formula, symmetry, functional, remark, E_form [eV atom⁻¹]
Sb2SeTe2, R3m, PET-OMat-S+D3(BJ) (machine-learned potential), -, -0.16
Ni4P2SbAsS4, P1, PBEsol, doubtful: it includes the strain energy of another functional's geometry, -0.41
Ga3InP2Sb2, Fmm2, SevenNet-l3i5 (machine-learned potential), -, -0.22
Cd2TeSe, Cm, r2SCAN, -, -0.64
NbZrCN, R3m, PBEsol, -, -1.23
B2 LuAu, Pm-3m, PBE, -, -0.86
SnSiGe2O8, Immm, r2SCAN, -, -2.02
NaBiCl4, C2/m, PBE+D3(BJ), -, -1.38